First-principles data

| Compound | Case | Theory | Remark | Result |
|---|---|---|---|---|
| Cl-terminated Si(001)-(2×1) under −1.5% biaxial strain | reaction H2(g) + Cl* → H* + HCl(g) (exchange with a surface group; the two bonds swap partners) at a surface Si atom, 2.29 nm² surface cell | rev-vdW-DF2//r2SCAN+rVV10 | not checked against measurements | Ea from the adsorbed state 2.00 eV; energy of the transition state above the separated reactants 1.97 eV; Ea,rev (from adsorbed products) 1.35 eV |
| a-SiO2 with a surface OH coverage of 4.1 per nm² | reaction O-[C5H13O2Si]* + Hf(OtBu)4 → O-Hf(OtBu)3* + [C5H13O2Si]OtBu (Hf(OtBu)4 = tetrakis(tert-butoxo)hafnium) at a full inhibitor layer of trimethoxy(propyl)silane (bound by Si(nPr)(OMe)3 + H* → SiC5H13O2* + CH4O; 2.8 per nm²), less one molecule per cell,, 1.45 nm² supercell | ωB97M-V//r2SCAN+rVV10 | not checked against measurements; an unconfirmed saddle; crowded by its periodic images; one patch of a glass that a learned potential made; the slab has a lower form | activation barrier relative to the adsorbed state 2.01 eV |